DFT results

According to PET-OMat-S (machine-learned potential), a neutral Ti vacancy in Zr2TiNbN4 in P4mm (32-atom cell, from the pure elements) has a formation energy of 2.17 eV.

According to LDA, neutral H at an interstitial site in Al2 Ga5 In1 N8 in #21 (pure-element reservoirs, 32-atom supercell) (remark: doubtful: it includes the strain energy of another functional's geometry) has a formation energy of 2.30 eV.

At the HSEsol level, Ba1 F1 O2 in #160 (remark: doubtful: the cells may be in different spin or electronic states, so their differences needn't come from the stated change) shows a density of states within about 0.4 eV of the Fermi level of 0.708 states/eV per atom.

At the LDA level, Al12 Co1(001) in #204 (film thickness 3.7 Å) shows a calculated band gap of 0.00 eV.

According to rVV10, Cd1 I4 V1 in #12 has a formation energy of -0.86 eV/atom.

At the PBEsol level, Fe2 Pd6 V1(001) in #69 (film thickness 11.5 Å) (remark: doubtful) shows a surface energy of 2.03 J/m2.

According to PBEsol, Ge3 O4 Se2 in #1 has a calculated band gap of 1.26 eV.

At the r2SCAN level, As2 Au1 In1(010) in #12 (film thickness 5.5 Å) shows a work function of 3.90 eV.

According to PBEsol, Ni1 Rh2 in #164 (remark: without LO-TO splitting) has a highest zone-center phonon of 283 cm-1.

According to PBEsol, a neutral vacancy on the O sublattice in Cr1 O6 Sr2 Ti1 in #225 (40 atoms/cell) has a density of states within about 0.4 eV of the Fermi level of 0.255 states/eV per atom, a spin polarisation near the Fermi level of 98.11 %, a net spin moment of the cell of 10 μB and a largest spin moment on one atom of 1.966 μB.

According to PBEsol, C1 Ge1 Si8 in #8 has a volume of 18.3 Å³/atom.

According to HSE06, an Al-on-Si substitution in Si1 Tc1 in #198 (sublattice concentration 1/16) has a substitution energy of 0.48 eV.

At the PBEsol level, C4 Nb1 Ta2 W1(112̄0) in #160 (film thickness 7.8 Å) shows a calculated band gap of 0.00 eV.

At the r2SCAN+rVV10 level, Se3 Sr2 Te3 in #8 shows a formation energy of -1.10 eV/atom.

According to rev-vdW-DF2, C1 N1 Ta2(110) in #36 (film thickness 8.2 Å) has a work function of 3.31 eV.

At the MACE-MPA-0 (machine-learned potential) level, a (111) slab of cubic rubidium hexaiodopalladate(IV) (film thickness 6.4 Å) shows a surface energy of 0.03 J/m2.

According to PBEsol, the (010) surface of TaNbN in P21/m (7.7 Å film) has a calculated band gap of 0.00 eV.

At the r2SCAN+D3(BJ) level, Bi1 Si1 Te3 in #162 shows a hole mass (harmonic mean over directions) of 0.662 m_e.

According to PBEsol, Al1 As2 Ga1 In2 P2 in #5 has a volume of 23.9 Å³/atom.

At the HISS+SOC level, TiPtAu in I4mm shows a density of states within about 0.2 eV of the Fermi level of 0.277 states/eV per atom and a mean Fermi velocity of 5.908 10⁵ m/s.

According to LDA, Sc4 Y1 in #139 has a density of states within about 0.2 eV of the Fermi level of 1.954 states/eV per atom.

At the PBEsol level, Ca6 Ir1 Sr2(111) in #225 (film thickness 19.5 Å) shows a surface energy of 0.40 J/m2.

According to r2SCAN, Al1 Ba1 Sn1 Zn2(100) in #107 (film thickness 4.6 Å) has a density of states within about 0.2 eV of the Fermi level of 0.488 states/eV per atom.

At the r2SCAN+SOC level, a Ni-on-Pt substitution (11-fold site) in β-diplatinum silicide (doped with 16.7% nickel) shows a density of states within about 0.4 eV of the Fermi level of 0.274 states/eV per atom.